{"formula": "HF-induced splitting of GeH2(OH)-SiH3 (SiGe model cluster) at its Ge–Si bond with H3O⁺ as co-reactant under aqueous conditions", "case": "3 additional explicit water molecules, 1 M preassociated etchant, direct pathway without adduct formation", "xc": "r²SCAN-D4/SMD//B3LYP-D4", "remark": "this method missed its lab check", "Gibbs energy of the transition state relative to the separated reactants (Ge-F forms, Ge-Si breaks and 3 H transfers, 25 °C) [kJ/mol]": 159.8, "Gibbs energy of the product complex relative to the separated reactants (25 °C) [kJ/mol]": -13.5}
{"formula": "Ge-H oxidation of Ge(GeH3)3-H (Ge cluster model) by H2SO5(aq)", "case": "one-step oxidation by 1 molar preassociated etchant with 3 added explicit waters", "xc": "ωB97M-V/SMD//B3LYP-D4", "remark": "this method missed its lab check; probably too high, as this functional overestimates saddles with a long O-O bond", "Gibbs energy of the transition state relative to the separated reactants (Ge-O forms, H-O forms, Ge-H breaks and O-O breaks, 25 °C) [kJ/mol]": 114.9}